Computed values

| Formula | System | Method | Remark | Result |
|---|---|---|---|---|
| Si(110), with one H on each top Si atom | etch step (*Si)Si(OH)3 + H2O(g) → *SiH + Si(OH)4(g) (H2O breaking the last Si-Si back bond; once the site has reacted with 2 H2O), 1.25 nm² cell | RPBE//r²SCAN+rVV10 | not checked against measurements | adsorption energy E_ads before reaction (negative = exothermic) -0.18 eV |
| clean GaAs(001)-c(4×4)β surface | reaction Bi(CH3)3(g) → Bi(CH3)2* + CH3* (dissociative adsorption) at the two atoms of one dimer (bare As and bare As), for the centre dimer of a block in a cell of 1.28 nm² | r²SCAN+rVV10 | not checked against measurements | E_ads before reaction (negative = bound) -0.43 eV; reaction energy from separated reactants to product -0.89 eV |
| β-Si3N4(0001) with 6.0 NH2 and 6.0 NH per nm² | etch step (*N)SiF3 + Cl2(g) → *NCl + SiClF3(g) (Cl2 breaking the last Si-N back bond; once the site has reacted with 2 HF; the site also has a dative bond), 1.50 nm² cell | RPBE//r²SCAN+rVV10 | not checked against measurements; the reference surface relaxed to a lower form | adsorption energy E_ads before reaction (negative = exothermic) 0.04 eV |
| clean Ge(001)-(2×1) surface | reaction H2Se(g) → SeH* + H* (dissociative adsorption) at the two atoms of one dimer (bare Ge and bare Ge), surface supercell of 2.56 nm² | r²SCAN+rVV10 | not checked against measurements | E_ads before reaction (negative = bound) -0.87 eV; reaction energy from separated reactants to product -1.95 eV |
| SiO2(101) surface (α-cristobalite) bearing 4.9 OH/nm² as single silanols | reaction O-Fe(iPr-amd)* + HCOOH → O-Fe(O2CH)* + HiPr-amd (co-reactant's ligand exchange; following O-H* + Fe(iPr-amd)2 → O-Fe(iPr-amd)* + HiPr-amd; the grafted Fe is bonded to one O and one OH of the surface; iPr-amd = N,N'-diisopropylacetamidinato), surface supercell of 1.63 nm² | RPBE//r²SCAN+rVV10 | not checked against measurements | E_ads before reaction (negative = bound) -0.19 eV; ΔE_rxn from the separated reactants to the separated products -0.68 eV; reaction energy for the lowest-energy site found, between separated reactants and separated products -0.78 eV; E_rxn with the gaseous product still adsorbed, relative to the separated reactants -0.60 eV; E_des (product) -0.08 eV |
| hydroxylated wurtzite-structure ZnO(10-10) slab with 3.0 on-top OH, 3.0 bridging OH and 3.0 H2O per nm² | reaction O-H* + SiH2(NEt2)2 → O-SiH2(NEt2)* + HNEt2 (first ligand exchange), surface supercell of 1.34 nm² | HSE06-D3(BJ)//r²SCAN+rVV10 | not checked against measurements | E_ads before reaction (negative = bound) -0.85 eV; ΔE_rxn from the separated reactants to the separated products 0.18 eV; reaction energy for the lowest-energy site found, between separated reactants and separated products -1.01 eV |
| clean (1-102) face of α-phase Al2O3 | etch step CH3Cl(g) → CH3 (on 1 O) + Cl (on 1 Al) (CH3Cl breaking its C-Cl bond), in-plane cell area of 1.22 nm² | r²SCAN+rVV10 | not checked against measurements | adsorption energy E_ads before reaction (negative = exothermic) -0.81 eV; product energy relative to the separated reactants -1.20 eV |
| hydroxylated m-HfO2(-111), OH_t = 2.3 nm⁻² and OH_br = 2.3 nm⁻² (t = terminal, br = bridging) | reaction O-H* + FeCp2 → O-Fe(C5H5)* + CpH (first ligand exchange), surface supercell of 1.31 nm² | HSE06-D3(BJ)//r²SCAN+rVV10 | not checked against measurements | E_ads before reaction (negative = bound) -0.93 eV; ΔE_rxn from the separated reactants to the separated products 0.07 eV; reaction energy for the lowest-energy site found, between separated reactants and separated products 0.42 eV |